Computed values

formula, symmetry, system, theory, remark, result
adsorbate-free Cu (111) facet, -, "C atom (in C2H5; bonded to 3 H and C) of reacted ZnEt2 (split into C2H5Zn (on Cu) and C2H5 (on Cu)), areal coverage of 0.67 per square nanometer", r²SCAN ΔSCF on r²SCAN+rVV10 geometries, "its lab check passed, but had no case like this; other products may be lower", "core-level C 1s binding energy (from the Fermi level, calibrated to one measured line) 284.34 eV"
gas-phase protolysis Ir(Me-amd)(CO)2 + N2H4 → Ir(NH2NH)(CO)2 + HMe-amd, -, "HMe-amd: N,N'-dimethylacetamidine, Me-amd: N,N'-dimethylacetamidinate", ωB97X-D3(BJ), -, "activation entropy at 298 K and 1 bar (from separated reactants, singlet path) -191.0 J/(mol K); zero-point contribution to the activation enthalpy (from separated reactants, singlet path) -2.1 kJ/mol"
an isolated pair of neutral V and Ni atoms, -, "lowest electronic state found, positive if the Ni end is positive", scalar-relativistic r²SCAN, -, dipole moment (1.8 Å apart) -2.00 D; dipole moment (2 Å apart) -2.40 D
"cerium-doped HfO2 in the polar Pca2_1 phase, Ce on 9.38% of cation sites", -, "0 GPa, Hf29Ce3O64 quasirandom supercell, single configuration", r²SCAN+rVV10, -, lattice constant a 5.261 Å; lattice constant b 5.060 Å; lattice constant c 5.090 Å
clean Si(100)-p(2×2) surface with asymmetric dimers, -, "C atom (in C2H5S; bonded to 3 H and C) of reacted EtSH (split into C2H5S (on Si) and H (on Si)), areal coverage of 0.85 per square nanometer", r²SCAN+rVV10, other products may be lower, bond length C-H 1.09 Å; bond length C-C 1.52 Å; height above the adsorbate-free surface's top heavy atom 3.7 Å
"native cobalt oxide, modelled as wurtzite CoO(0001) with 5.7 bridging OH/nm²", -, "MoCl5 adsorbed on a full inhibitor layer of acetic acid (bound by AcOH + OH* → C2H3O2* + H2O; 5.7 per nm²), less one molecule per cell,, 1.40 nm² supercell", transition-state theory on HSE06-D3(BJ)//r²SCAN+rVV10, not checked against measurements; it binds more strongly between the inhibitors; with estimated vibrations, Arrhenius activation energy of molecular desorption (400 °C) 0.65 eV; log10 of the rate constant of molecular desorption in s⁻¹ (250 °C) 10.8; log10 of the rate constant of molecular desorption in s⁻¹ (400 °C) 12.2; log10 of the rate constant of molecular desorption in s⁻¹ (550 °C) 13.1
"Se-substituted InP (F-43m, 3.7% Se occupancy on the P site, 7.3×10²⁰ cm⁻³)", -, "periodically arranged neutral impurities, cell dimensions from r2SCAN+rVV10 for the undoped crystal, no spin-orbit interaction", r2SCAN meta-GGA, not checked against measurements, "dopant scattering potential for electrons (rms matrix element times cell volume, between states 0.62 Å⁻¹ apart and 0.83 eV from the band edge) 71 eV Å³"
"unsaturated bond on a Si atom bonded to three O atoms, close to the interface of SiO2 on Si0.75Ge0.25(001) strained to match Si", -, "3.6 Å into the amorphous SiO2 from interface 2, total charge 0, reaction: Si• + HF → Si-F + H", HISS + transition-state theory with a kT/h prefactor, "one path at one site in one model; the released atom ends up bonded, not free; not checked against measurements", log10 of the zero-point-corrected forward rate per second (at 125 °C) -0.1; log10 of the zero-point-corrected forward rate per second (at 400 °C) 5.5
bare NiAl(110), -, "Mo atom (in Cl3MoO; bonded to O and 3 Cl, and to Ni and Al of the surface) of reacted MoOCl4 (split into Cl3MoO (on Al and Ni) and Cl (on Al and Ni)), coverage 1.08 per nm²", r²SCAN+rVV10, other products may be lower, bond length Mo-O 1.78 Å; shortest bond length Mo-Cl 2.40 Å; longest bond length Mo-Cl 2.52 Å; bond length Mo-Ni (to the surface) 2.26 Å; bond length Mo-Al (to the surface) 3.13 Å; height above the adsorbate-free surface's top heavy atom 2.0 Å
CHNH2_ads → CNH2_ads + H_ads on silicon-terminated TaSi2(10-12), -, -, r²SCAN+rVV10//rev-vdW-DF2, not checked against measurements; the surface itself rearranges, reaction energy (each species adsorbed separately) -0.03 eV
alpha-Ti, -, "V_Ti-mediated Re_Ti diffusion, path: the lowest for long-range travel within one plane", r2SCAN meta-GGA, a rival form or path lies close; the same calculation in PBEsol missed its lab check, lowest principal value of the saddle's elastic dipole less the ground state's orientation average (positive if it expands the crystal) -4.8 eV; middle principal value of the saddle's elastic dipole less the ground state's orientation average (positive if it expands the crystal) -0.8 eV; highest principal value of the saddle's elastic dipole less the ground state's orientation average (positive if it expands the crystal) 3.8 eV
bare (0001) face of ruthenium, -, "full inhibitor layer of 1,3-diisopropylimidazol-2-ylidene (bound by IiPr → C9H15N2* + ½ H2), lateral cell area 1.57 nm², 1.9 molecules per square nanometre", r²SCAN+rVV10, -, work function 2.59 eV
the gas-phase dissociative ionization e⁻ + CoI(CO) → CoI + CO⁺ + 2 e⁻, -, -, r²SCAN-D4//ωB97X-D3(BJ), not checked against measurements, thermochemical threshold energy at 0 K 16.10 eV
gas-phase TS for protolytic formation of Mo(OOH)Cl4 from MoCl5 and H2O2 with release of HCl, -, doublet-state reaction, ωB97X-D3(BJ), -, Mo-Cl distance (breaking bond) 2.62 Å; Mo-Cl Mayer bond order (breaking bond) 0.57; H-O distance (breaking bond) 1.36 Å; H-O Mayer bond order (breaking bond) 0.26; Mo-O distance (forming bond) 2.00 Å; Mo-O Mayer bond order (forming bond) 0.80
amorphous SiBCN with 8% H (modelled as Si28B24N54C8H10), -, "reaction Si-C + NH3 → Si-NH2 + H-C of one molecule with one Si-C bond, at one 1.77 Å bond picked for a low transition state and for a low product, with the attacked Si bonded to 2 N and 1 C, and the leaving C to 1 B and 2 Si at angles of 110° and 117° to the bond, at the transition state", r²SCAN+rVV10, the glass is a bond-switching model; the attacked bond doesn't fully break, imaginary wavenumber with the rest of the glass held still 1493 cm-1; distance from the attacked Si to the leaving C 1.90 Å; distance from the attacked Si to the molecule's N 1.77 Å; distance from the molecule's N to the transferred H 1.40 Å; distance from the leaving C to the transferred H 1.43 Å
gas-phase DEA pathway of BCl3(NH3) with BCl3⁻ as the ionic fragment and NH3 as the neutral fragment, -, -, PBE0-D3(BJ)//ωB97X-D3(BJ), not checked against measurements, thermochemical threshold energy at 0 K 0.45 eV
non-crystalline In-Zn oxide of metal composition In:Zn = 2:1, -, "O atom (bonded to 4 In; 3.28 Å from the defect) at interstitial H (charge -1; as H on metal; nearest metals In at 1.9 Å, In at 1.9 Å, In at 3.0 Å, In at 3.1 Å and In at 3.4 Å)", r2SCAN meta-GGA, such values missed their lab check; a learned potential made the glass; the structure isn't a minimum in HSE06; usually not the lowest form at this charge, quadrupole coupling C_Q of ¹⁷O 2.66 MHz; field-gradient asymmetry η 0.59
loss of C2H4 from SiH2(C2H4) to give SiH2 in the gas phase, -, -, PBE0-D3(BJ)//ωB97X-D3(BJ), not checked against measurements, bond dissociation energy at 0 K 2.16 eV
F on O's site in amorphous In-Ga oxide (In:Ga = 1:1), -, "at an O site originally bonded to Ga at 1.88 Å, Ga at 1.90 Å, In at 2.18 Å", HISS, a learned potential made the glass; not checked against measurements; one site in one model; may include the glass's own relaxation, transition level below conduction band (+1/-1) -0.43 eV
alpha-Al2O3, "R-3c, rhombohedral", "interstitial N (N_i), charge +2, spin 1/2, about C1 symmetry, nucleus: Al with 6 O at 1.81 to 2.03 Å, 2.55 Å from the atom with the most spin", PBEsol on HSE06 geometries, "a lower, rearranged state exists", quadrupole coupling eQVzz/h of ²⁷Al 4.01 MHz; net spin on the atom (in its Voronoi cell) 0.009 electrons
"substrate-free ZrO2 film 6 cation layers thick, cut parallel to the (-111) plane of the monoclinic P21/c crystal", -, "1 Zr of the outermost cation layer replaced by Sr, with 1 O vacancy, per 44 Å² cell, no adsorbates", LDA on r²SCAN+rVV10 geometries, not checked against measurements, solution energy (taking up rock-salt SrO and giving off monoclinic ZrO2) -0.959 eV per Sr; change on doping in the vacuum-level step (face near the dopants minus far face) -1.22 eV
"Si-substituted InP (F-43m, 1.56% Si occupancy on the P site, 3.1×10²⁰ cm⁻³)", -, "periodically arranged neutral impurities, cell dimensions from r2SCAN+rVV10 for the undoped crystal, no spin-orbit interaction", r2SCAN meta-GGA, not checked against measurements, Fermi level below the valence band edge 0.103 eV; Fermi level below the conduction band edge 1.116 eV
(0001)-oriented beta-Si3N4 with surface concentrations of 6.0 NH2/nm2 and 6.0 NH/nm2, -, "reaction N-SiH2I* + NH2 → N-SiHI* + NH3 (hydrogen abstraction by a radical; following N-H* + SiH2I2 → N-SiH2I* + HI; the grafted Si is bonded to one NH of the surface), 1.50 nm² supercell", HSE06-D3(BJ)//r²SCAN+rVV10, -, "lowest unoccupied level of the slab (after the step, with any gaseous product gone, relative to vacuum) -2.91 eV"
alpha-quartz SiO2, P3221, "Pt on Si's site, charge +1, spin 1/2, about C2 symmetry, nucleus: Pt with 4 O at 1.83 to 1.89 Å, part of the defect and with the most spin", DD-PBE0 on HSE06 geometries, "transition-metal guests' couplings missed their lab check; the ground state is unsure; the orbital term is left out, and may be large", axial ¹⁹⁵Pt hyperfine coupling b (A∥ = a + 2b) -44.6 MHz
a 5-layer stack of WSe2 in AbA BcB AbA CaC AcA stacking, -, "sites lettered from the bottom, anions in capitals", r²SCAN+rVV10, not checked against measurements, conduction band minimum relative to the vacuum above (at 0.53 of the way from Γ to K) -3.789 eV; share of the conduction band minimum on layer 1 from the bottom 3 %; share of the conduction band minimum on layer 2 from the bottom 8 %; share of the conduction band minimum on layer 3 from the bottom 24 %; share of the conduction band minimum on layer 4 from the bottom 42 %; share of the conduction band minimum on layer 5 from the bottom 23 %
clean rutile TiO2(110), -, "N atom (in C2H6N; bonded to 2 C, and to Ti of the surface) of the adsorbed product of the step Hf(NMe2)4 → Hf(NMe2)3* + NMe2*, areal coverage of 0.87 per square nanometer", r²SCAN on r²SCAN+rVV10 geometries, the product may have lower forms, "Bader charge of N (ground state) -1.20 e; Bader charge of N (with the core hole, counting its charge) -1.18 e; adsorbate's gain of Bader electrons with the core hole (which overstates the charge transfer) 0.42"
additional copper atom in the amorphous Ru46W28N26 matrix, -, "starting positions at the largest voids, after relaxation, mean over sites", r2SCAN meta-GGA, a learned potential made the glass, Bader charge of Cu (at rest) 0.21 e; Bader volume of Cu (at rest) 11.5 Å³; magnetic moment of Cu (at rest) 0.0 μB; distance from Cu to its nearest atom (at rest) 2.08 Å
monoclinic HfO2, -, "F–Ti defect pair (F_i–Ti_Hf), most stable geometry for each charge state", HSE06 hybrid DFT, the pair may not be bound; not checked against measurements, "relaxation volume (charge -3, Fermi level at the valence band top) 6.4 Å³; relaxation volume (charge -3, Fermi level at the conduction band bottom) 6.2 Å³"
amorphous InGaZnO4 quenched at 3 K/ps, -, "O atom (neighbours Zn at 1.88 Å (which has 4 O), Ga at 1.91 Å (5 O), In at 2.09 Å (6 O)), defect-free, melt-quenched sample 3, broadened by 1 eV, energy scale aligned to the experimental peak of ZnO", r²SCAN with a full core hole, not checked against measurements; a learned potential made the glass, peak cross-section of the O K-edge absorption (1st of 2 peaks) 0.89 Mb; peak cross-section of the O K-edge absorption (2nd of 2 peaks) 1.08 Mb
Au, Fm-3m, "free-standing 3.1 nm thick (111) film, 13 atomic layers, 300 K, current along [10-1], by projection on atomic spheres", r2SCAN meta-GGA, -, share of the ballistic conductance (layer 7 from the top) 7.7 %
gaseous CoF2, -, name: cobalt difluoride, ωB97M-V//ωB97X-D3(BJ), -, Co 3d share of the orbital emptied by vertical ionization 91 %; F 2p share of the orbital emptied by vertical ionization 9 %; root-mean-square radius of the orbital emptied by vertical ionization 0.8 Å
gas-phase reaction Al(CH3CH(CH2)CH3)2(N(CH3)2) → Al(CH3CH(CH2)CH3)(N(CH3)2) + CH3CH(CH2)CH3, -, -, a collision-limit estimate on CCSD(T)//PBE0-D3(BJ) with Lindemann falloff, not checked against measurements, "log10 of an upper bound on the rate constant in s⁻¹ (300 °C, in 100 Pa of N2) -9.7"